Calculated properties

Task: estimate the DFT-r2SCAN result for SrBi2O4 (C2/m).
Answer: volume 18.9 Å³/atom

Task: estimate the DFT-r2SCAN result for K3MgCoBiO6 (C2).
Answer: volume 13.6 Å³/atom